We ran AM05 on wurtzite aluminum antimonide and found that its hole mass (harmonic mean over directions) is 0.223 m_e. Experiment gives AlSb (F-43m) a hole mass of 0.4 m_e.

We ran GFN1-xTB (tight binding) on 27R-SiC (R3m) and found that its hole mass (harmonic mean over directions) is 0.926 m_e. When SiC (α, P63mc) is measured, the hole mass is 1 m_e (weighted average).

When Ba2TiSnO6 (Pmm2) (+1% biaxial strain in the (010) plane, other dimensions held) is calculated with GGA-PBEsol (remark: doubtful), the hole mass (harmonic mean over directions) is 1.089 m_e.

We ran GGA-PBE on monoclinic HZO (HfZrO4) (P2_1/m) (+2.25% [001]/[010] shear strain) (remark: doubtful) and found that its hole mass (harmonic mean over directions) is 1.601 m_e.

When Sr2TiGeO6 (Fm-3m) is calculated with vdW-DF2 (remark: doubtful), the hole mass (harmonic mean over directions) is 1.127 m_e.

When Y2O2Se (P-3m1) (+1% uniaxial strain along [0001]) is calculated with GGA-PBEsol, the hole mass (harmonic mean over directions) is 0.597 m_e, the energy relative to the unstrained cell is 0.872 meV/atom and the uniaxial stress, positive in tension is 1.665 GPa.

We ran GGA-PBE on monoclinic indium gallium aluminum nitride InGaAlN3 (Cm) (+2.25% [001]/[010] shear strain) and found that its hole mass (harmonic mean over directions) is 0.358 m_e, its energy relative to the unstrained cell is 1.824 meV/atom and its shear stress is 2.049 GPa.

We ran GGA-PBEsol on triclinic In2Ga4ScAlSe12 (P1) (+0.75% (010) biaxial strain) and found that its hole mass (harmonic mean over directions) is 0.772 m_e, its energy relative to the unstrained cell is 0.439 meV/atom and its mean in-plane stress, positive in tension is 0.403 GPa.